PtSiTa [Pnma] | r2SCAN | EFG tensor eigenvalue V_zz for Si 0.87 ×10²¹ V/m²
Br8CsHgPb2 [P-1] | r²SCAN+rVV10 | EFG tensor eigenvalue V_zz for Hg -32.6 ×10²¹ V/m² | quadrupole asymmetry parameter for mercury 0.37 | magnitude of e²qQ/h at the Hg site 305 MHz | highest Hg NQR frequency 156 MHz